{"compound": "layered hexagonal MgMoN2", "method": "r²SCAN", "strongest Raman line above 50 cm⁻¹ [cm⁻¹]": 575, "scattering efficiency of the strongest Raman line above 50 cm⁻¹ [10⁻⁹ per cm and steradian]": 4410.4, "scattering efficiency of all the Raman lines above 50 cm⁻¹, longitudinal ones aside [10⁻⁹ per cm and steradian]": 5103.9, "share of the strongest Raman line in the spectrum's area [%]": 86, "highest vibration at Γ, without the longitudinal shift [cm⁻¹]": 793}
{"compound": "InAl(BO3)2", "space_group": "R-3", "method": "r²SCAN", "strongest Raman line above 50 cm⁻¹ [cm⁻¹]": 502, "scattering efficiency of the strongest Raman line above 50 cm⁻¹ [10⁻⁹ per cm and steradian]": 37.4, "scattering efficiency of all the Raman lines above 50 cm⁻¹, longitudinal ones aside [10⁻⁹ per cm and steradian]": 70.7, "share of the strongest Raman line in the spectrum's area [%]": 53, "highest vibration at Γ, without the longitudinal shift [cm⁻¹]": 1258}
{"compound": "Zn2TaN3", "space_group": "Cmc21", "method": "r²SCAN", "strongest Raman line above 50 cm⁻¹ [cm⁻¹]": 819, "scattering efficiency of the strongest Raman line above 50 cm⁻¹ [10⁻⁹ per cm and steradian]": 760.1, "scattering efficiency of all the Raman lines above 50 cm⁻¹, longitudinal ones aside [10⁻⁹ per cm and steradian]": 1360.4, "share of the strongest Raman line in the spectrum's area [%]": 56, "highest vibration at Γ, without the longitudinal shift [cm⁻¹]": 845}
{"compound": "ZnGa2GeN4", "space_group": "Pmn21", "method": "r²SCAN", "strongest Raman line above 50 cm⁻¹ [cm⁻¹]": 561, "scattering efficiency of the strongest Raman line above 50 cm⁻¹ [10⁻⁹ per cm and steradian]": 79.7, "scattering efficiency of all the Raman lines above 50 cm⁻¹, longitudinal ones aside [10⁻⁹ per cm and steradian]": 268.4, "share of the strongest Raman line in the spectrum's area [%]": 30, "highest vibration at Γ, without the longitudinal shift [cm⁻¹]": 753}